crystal, symmetry, system, functional, remark, isotropic hyperfine parameter a for ²⁷Al [MHz], ²⁷Al dipolar hyperfine coupling b (A_∥ = a_iso + 2b) [MHz]
wurtzite AlN, P63mc, "Pt on Al's site, charge +1, spin 1, about C3v symmetry, nucleus: Al with 4 N at 1.87 to 1.91 Å, 2.99 Å from the atom with the most spin, mean of 3 alike", r2SCAN on HSE06 geometries, the isotropic part lacks core polarization, -4.36, 0.41